DFT results

ScInGaN3 [Imm2] by optB88-vdW (remark: without LO-TO splitting) -> top optical phonon 613 cm⁻¹
γ-CuBr, ε_[111] = +2%, uniaxial by DFT-PBEsol (remark: doubtful) -> uniaxial stress, positive in tension 1.238 GPa
tetragonal lanthanum iron aluminum oxide (La2FeAlO6) [P4/mmm], at a pressure of 20 GPa by DFT-PBEsol -> lattice constant a 3.669 Å, lattice constant c 7.390 Å, density 7.620 g/cm³, mean distance to the nearest neighbour 1.986 Å, shortest distance from Al to its first shell of neighbours 1.831 Å, longest distance from Al to its first shell of neighbours 1.835 Å
rhombohedral barium manganese oxide (Ba6Mn5O15) [R3] by DFT-r2SCAN -> largest spin moment on one atom 4.430 μB
Mg3Zn5O8 [Pm], +2% biaxial strain in the (001) plane by WC -> calculated smallest direct gap 1.591 eV
purple plague (Al2Au) [Fm-3m], +1.6% uniaxial deformation along [001], cell otherwise fixed by DFT-PBEsol -> lowest optical phonon at the zone centre (negative if imaginary) 221.4 cm⁻¹
IrPtCu9Al [Imm2] by MACE-MPA-0 (machine-learned potential) -> lowest optical phonon at the zone centre (negative if imaginary) 76.05 cm⁻¹
orthorhombic ordered In0.5Ga0.5P [Amm2] by DFT-PBEsol -> energy of formation -0.28 eV per atom
rhombohedral MgSiN2 [R-3m] by PBE+D3(BJ) -> volume 8.4 Å³ per atom
tetragonal GeSb2S4 [I-4m2], at a pressure of 0.5 GPa by DFT-PBE -> change in volume -0.849 %
HfTi2MoN4 [P3m1], at 4.5 GPa by DFT-PBE -> lattice constant a 2.955 Å, lattice constant c 10.67 Å, density 8.770 g/cm³, mean distance to the nearest neighbour 2.140 Å
K2TlScBr6 [Fm-3m] by DFT-PBEsol -> lattice constant a 11.39 Å, density 3.627 g/cm³, mean distance to the nearest neighbour 2.948 Å, shortest distance from K to its first shell of neighbours 4.033 Å, longest distance from K to its first shell of neighbours 4.033 Å
CdZnSSe [P3m1], +1.5% biaxial strain in the (11-20) plane by DFT-PBE -> volume 25.4 Å³ per atom
AlIn2GaO6 [R3], -1.5% biaxial strain in the (0001) plane by DFT-PBE -> volume 11.0 Å³ per atom
hexagonal intermetallic Mn5Sn3 [P63/mcm] by AM05 (remark: doubtful: it includes the strain energy of another functional's geometry) -> energy of formation 0.22 eV per atom
orthorhombic titanium silicide (TiSi) [Cmmm], ε_[001] = +2%, uniaxial by DFT-PBEsol -> density of states within about 0.2 eV of the Fermi level 0.562 states/eV per atom, mean Fermi velocity 4.656 10⁵ m/s, energy relative to the unstrained cell 2.889 meV/atom, uniaxial stress, positive in tension 3.490 GPa
trigonal niobium zirconium oxide (NbZr2O6) [P-3m1] by DFT-r2SCAN -> lattice constant a 3.573 Å, lattice constant c 8.757 Å, density 6.368 g/cm³, mean distance to the nearest neighbour 2.173 Å, shortest distance from Zr to its first shell of neighbours 2.194 Å, longest distance from Zr to its first shell of neighbours 2.221 Å
hexagonal titanium chromium aluminum nitride (Ti2Cr2AlN3) [P63mc] by MACE-MPA-0 (machine-learned potential) -> energy of formation -0.94 eV per atom
hexagonal ordered Mg0.5Zn0.5O [P-6m2], -1% (10-10) biaxial strain by DFT-r2SCAN -> energy relative to the unstrained cell 1.264 meV/atom, mean in-plane stress, positive in tension -1.794 GPa
trigonal indium gallium aluminum nitride (In3Ga2AlN6) [P3m1], ε_[11-20] = +3%, uniaxial by PW91 -> calculated smallest direct gap 0.166 eV
rhombohedral ordered Ga0.5Al0.5N [R-3m], lattice parameters set to ScAlN2 values by DFT-r2SCAN (remark: without LO-TO splitting) -> top optical phonon 687 cm⁻¹
monoclinic Mo2Sn2S7Se [Pm] by PBE+D3(BJ) -> density of states within about 0.4 eV of the Fermi level 0.353 states/eV per atom
TiSeTe [P3m1] by PBE+D3(BJ) -> density of states within about 0.2 eV of the Fermi level 0.424 states/eV per atom, shear modulus (Hill average) 26.87 GPa, Young's modulus (Hill average) 65.63 GPa, elastic constant C11 96.64 GPa, elastic constant C12 24.92 GPa, elastic constant C13 17.28 GPa
tetragonal potassium lanthanum tin oxide (KLaSn2O6) [P4/mmm] by DFT-PBE (remark: doubtful) -> hole mass (harmonic mean over directions) 2.006 m_e
cubic intermetallic V3Ir [Pm-3n], lattice parameters set to Ti3Ir values by DFT (LDA) -> calculated band gap 0.00 eV [measured: unstrained V3Ir (A15, Pm-3n): band gap = 0 eV (a metal, no gap)]
molybdenum sulfide (MoS2), two-dimensional crystal, +0.8% in-plane biaxial strain by REBO (force field) (remark: without LO-TO splitting) -> top optical phonon 501 cm⁻¹
orthorhombic ordered W0.5Mo0.5O3 [Amm2], [010], [001] shear strain component = +2.25% by DFT-HSE06 -> calculated band gap 2.51 eV
hexagonal gold aluminum selenide (AuAlSe2) [P63/mmc] by DFT (LDA) -> calculated smallest direct gap 1.170 eV
tetragonal yttrium scandium aluminum nitride (YSc2AlN4) [P4/mmm] by DFT-PBE -> volume 11.8 Å³ per atom
rhombohedral tantalum niobium vanadium nitride (TaNb2VN4) [R3m], at a pressure of 3 GPa by SCAN -> calculated band gap 0.00 eV
monoclinic Zn2CdSTe2 [Cm] by r2SCAN+rVV10 -> mean electron mass 0.12 electron masses
ZrPtGe [F-43m] by LDA (VWN) -> mean electron mass 1.13 electron masses